First-principles data

With GGA-PBE, we obtain for Ga2AlN3 (space group Cm) (-1.5% uniaxial strain along [100]) a hole mass (harmonic mean over directions) of 0.555 m_e, an energy relative to the unstrained cell of 2.259 meV/atom and a uniaxial stress, positive in tension of -4.208 GPa.
Calculations on barium indium niobate (space group P4/mmm) ((001) biaxial strain, ε_∥ = +3%, ε_⊥ = 0) with GGA-PBEsol (remark: doubtful) yield a hole mass (harmonic mean over directions) of 0.682 m_e.
Calculations on α-PbO2-type magnesium hydride ((001) in-plane biaxial strain of -2%) with GGA-PBE yield a hole mass (harmonic mean over directions) of 1.454 m_e, an energy relative to the unstrained cell of 2.843 meV/atom and a mean in-plane stress, positive in tension of -2.174 GPa.
Calculations on YScGa4N6 (space group Cm) with mBJ (remark: doubtful) yield a hole mass (harmonic mean over directions) of 1.524 m_e.
Calculations on Al6P3As2Sb (space group Cm) with r²SCAN yield a hole mass (harmonic mean over directions) of 0.305 m_e.
With PBE+D3(BJ), we obtain for Ga2AlB3N6 (space group P-6) (remark: doubtful) a hole mass (harmonic mean over directions) of 2.502 m_e.
With GGA-PBEsol, we obtain for MgZnO2 (space group P3m1) (+3% biaxial strain in the (0001) plane) a hole mass (harmonic mean over directions) of 0.891 m_e, an energy relative to the unstrained cell of 15.96 meV/atom and a mean in-plane stress, positive in tension of 7.143 GPa.
With r2SCAN+rVV10, we obtain for ordered W0.25Mo0.75Te2 (space group Imm2) (under an applied pressure of 6 GPa) (remark: doubtful: two programs disagree under rev-vdW-DF2) a hole mass (harmonic mean over directions) of 1.238 m_e.
Calculations on HfSnS4 (space group P21/m) with r²SCAN yield a hole mass (harmonic mean over directions) of 1.030 m_e.
Calculations on ordered In0.4Ga0.2Al0.4P (space group R3m) ((10-10) in-plane biaxial strain of +1%) with GGA-PBEsol yield a hole mass (harmonic mean over directions) of 0.236 m_e, an energy relative to the unstrained cell of 2.048 meV/atom and a mean in-plane stress, positive in tension of 1.462 GPa.
With GGA-PBE, we obtain for ordered AlP0.5As0.5 (space group P3m1) a hole mass (harmonic mean over directions) of 0.356 m_e.
With GGA-PBEsol, we obtain for Y3AlO6 (space group Cm) (remark: doubtful) a hole mass (harmonic mean over directions) of 1.343 m_e.
With GGA-PBE, we obtain for ZnAl2Se4 (space group I-4) (-1% uniaxial strain along [001]) a hole mass (harmonic mean over directions) of 0.430 m_e, an energy relative to the unstrained cell of 0.303 meV/atom and a uniaxial stress, positive in tension of -0.390 GPa.
Calculations on scandium oxysulfide (space group P63/mmc) (uniaxially strained by +1.5% along [1-100]) with revPBE yield a hole mass (harmonic mean over directions) of 0.844 m_e.
Calculations on ordered In0.5Ga0.5AlO3 (space group R3) ((0001) in-plane biaxial strain of -1.6%) with GGA-PBE (remark: doubtful) yield a hole mass (harmonic mean over directions) of 2.093 m_e.
Calculations on disodium sulfide (space group P63/mmc) with PBEsol+D3(BJ) yield a hole mass (harmonic mean over directions) of 0.535 m_e.